Task: estimate the rev-vdW-DF2//r²SCAN+rVV10 result for (cyclopentadienyl)tris(dimethylamido)zirconium adsorbed on a full inhibitor layer of (dimethylamino)trimethylsilane (bound by SiMe3(NMe2) + H* → SiC3H9* + C2H7N; 2.5 per nm²), less one molecule per cell, on a-HfO2 with a surface OH coverage of 6.7 per nm² (slab cell with a surface area of 1.19 nm²) (remark: not checked against measurements; one patch of a glass that a learned potential made).
Answer: molecular adsorption energy (negative if bound) -0.99 eV

Task: estimate the rev-vdW-DF2//r²SCAN+rVV10 result for the reaction Ru(EtCp)2 → C14H17Ru* + H* (by C-H scission; Ru(EtCp)2 = bis(ethylcyclopentadienyl)ruthenium) at a full inhibitor layer of aniline (bound by aniline → C6H6N* + ½ H2; 3.3 per nm²) on bare Ru(10-10) surface (slab cell with a surface area of 0.92 nm²) (remark: not checked against measurements; crowded by its periodic images; its electronic state is in doubt; r2SCAN+rVV10's magnetism here may be an artefact; the inhibitors move aside, over an unknown barrier).
Answer: activation barrier (from the adsorbed state) 2.25 eV

Task: estimate the transition-state theory on rev-vdW-DF2//r²SCAN+rVV10 result for tetrakis(dimethylamido)hafnium adsorbed on a full inhibitor layer of aniline (bound by aniline → C6H6N* + ½ H2; 2.7 per nm²) on bare W(110) surface (A = 1.48 nm², P = 10 Pa) (remark: not checked against measurements; with estimated vibrations).
Answer: log10 of the equilibrium fractional coverage by the intact molecule, ignoring reactions (250 °C) -8.2

Task: estimate the optB88-vdW//r²SCAN+rVV10 result for the reaction C7H5O2* → C7H5O* + O* at a full inhibitor layer of benzoic acid (bound by PhCOOH → C7H5O2* + ½ H2; 5.6 per nm²) on clean TiN(100) (slab cell with a surface area of 1.78 nm²) (remark: r2SCAN+rVV10 missed its lab check on layers' densities and losses; the products may lie far above their lowest places).
Answer: reaction energy (to the adsorbed products) 2.30 eV

Task: estimate the r²SCAN+rVV10 result for the reaction O-[C3H9Si]* + TiI4 → O-TiI3* + [C3H9Si]I at a full inhibitor layer of (dimethylamino)trimethylsilane (bound by SiMe3(NMe2) + H* → SiC3H9* + C2H7N; 0.7 per nm²) on methylated amorphous SiO2 (a model of SiOCH), with 2.8 Si-CH3 and 1.4 OH per nm² (1.45 nm² cell) (remark: one patch of a glass that a learned potential made; the slab may have a lower form).
Answer: Bader charge of the reacting O atom at the transition state -1.55 e, Bader charge of the reacting Si atom at the transition state 2.77 e, Bader charge of the reacting Ti atom at the transition state 1.80 e and Bader charge of the reacting I atom at the transition state -0.46 e